Calculated properties

Compound & System & Theory & Remark & Result \\
\hline
supported Rh_4 cluster on bare m-HfO2(-111) & unreacted with the surface & rev-vdW-DF2 & the same calculation in r2SCAN+rVV10 missed its lab check & energy of the heaped or upright form less the flat-lying form -0.63 eV \\
the reaction WOCl* → WO* + Cl* on W(110) & - & RPBE//rev-vdW-DF2 & this method puts whole depositions too far uphill & reaction energy (each species adsorbed separately) 0.67 eV \\
interstitial C in the Ir(100) subsurface & 1.7 C atoms/nm², most stable site 2.15 to 4.3 Å deep & rev-vdW-DF2 & this method missed its lab check on pure metals; the real surface reconstructs, unlike this one & absorption energy (C taken from gaseous CH4 minus 2 H2, negative if exothermic) 3.37 eV; energy relative to C on the surface 2.47 eV \\
interstitial O in amorphous InGaZnO4 (cooled at 3 K/ps) & at a site where it rests at charge 0 as a peroxide ion, with O bonded to Ga at 2.04 Å, Zn at 2.13 Å, In at 2.27 Å, and O bonded to In at 2.16 Å, In at 2.20 Å & HISS & a learned potential made the glass; not checked against measurements, and a related check on crystals missed; a single hole may be bound too weakly; one site in one model & transition level below conduction band (-1/-2) 1.97 eV; transition level above valence band (-1/-2) 1.42 eV \\